First-principles data

DFT-r2SCAN gives an AuNiZr(112) slab in #107 (spin-restricted) a surface energy γ of 1.75 J/m². DFT-r2SCAN gives W4Ta5 in #139 a ρ of 17.87 g/cm³, a ΔE vs. competing phases of 8 meV/atom, an E_coh of 8.05 eV per atom and a total density of states (TDOS) at E_F of 0.83 per eV per atom.